We ran r2SCAN with half a core hole on an O atom (neighbours Zn at 1.94 Å (which has 5 O), Ga at 1.95 Å (5 O), Ga at 2.02 Å (5 O), Zn at 2.08 Å (5 O)) in amorphous InGaZnO4 (defect-free, quenched sample 6, 1 eV broadening, energy scale calibrated to ZnO's measured peak) (remark: not checked against measurements; a learned potential made the glass) and found that its absolute height of the 1st of 2 peaks in the oxygen K-edge absorption spectrum is 1.28 Mb and its O K-edge absorption cross section at the 2nd of 2 peaks is 1.11 Mb.
When the mean spectrum of 8 random O atoms in amorphous In-Ga-Zn oxide (In:Ga:Zn = 1:3:2) (defect-free, quenched sample 3, 1 eV broadening, energy scale calibrated to ZnO's measured peak) is calculated with r2SCAN with a full core hole (remark: not checked against measurements; a learned potential made the glass), the absolute height of the 1st of 3 peaks in the oxygen K-edge absorption spectrum is 0.95 Mb, the O K-edge absorption cross section at the 2nd of 3 peaks is 0.74 Mb and the O K-edge absorption cross section at the 3rd of 3 peaks is 0.66 Mb.
We ran r2SCAN with a full core hole on an O atom (of a hydroxyl; neighbours Ga at 1.87 Å (which has 4 O), Zn at 1.93 Å (4 O); H at 1.012 Å; 1.01 Å from the defect) at interstitial H (charge +1; as a hydroxyl; nearest metals Zn at 2.3 Å, Ga at 2.4 Å, Ga at 2.7 Å, Zn at 2.9 Å and Zn at 3.1 Å) in amorphous In-Ga-Zn oxide (In:Ga:Zn = 1:1:2) (1 eV broadening, energy scale calibrated to ZnO's measured peak) (remark: not checked against measurements; a learned potential made the glass; includes a lasting rearrangement of the glass) and found that its absolute height of the 1st of 3 peaks in the oxygen K-edge absorption spectrum is 0.93 Mb, its O K-edge absorption cross section at the 2nd of 3 peaks is 1.29 Mb and its O K-edge absorption cross section at the 3rd of 3 peaks is 0.41 Mb.
We ran r2SCAN with half a core hole on an O atom (neighbours In at 2.03 Å (which has 6 O), In at 2.06 Å (5 O), In at 2.16 Å (6 O)) in amorphous mixed oxide of indium, gallium and zinc in the atomic proportions 2:1:1 (defect-free, quenched sample 4, 1 eV broadening, energy scale calibrated to ZnO's measured peak) (remark: not checked against measurements; a learned potential made the glass) and found that its absolute height of the 1st of 3 peaks in the oxygen K-edge absorption spectrum is 0.82 Mb, its O K-edge absorption cross section at the 2nd of 3 peaks is 0.79 Mb and its O K-edge absorption cross section at the 3rd of 3 peaks is 0.88 Mb.